Computed values

According to optPBE-vdW, the (101) surface of NbSn2 [I4/mcm] (6.5 Å film) (remark: doubtful: the cells may differ in a second way, such as a distortion that only some of them made, so their differences needn't come from the stated change) has an electronic DOS in a window of about ±0.2 eV centered on the Fermi energy of 0.785 states/eV per atom.